First-principles data

With r²SCAN, we obtain for oxygen-site fluorine in alpha-Al2O3 (net spin 1 μB at charge 0 and 0 μB at charge -1) (remark: one charge is never the lowest (negative U); it has rearranged away from the named sites; from an extrapolated curve; such values missed their lab check) a Franck–Condon relaxation energy in charge state -1 after a vertical transition from charge state 0 of 2.13 eV.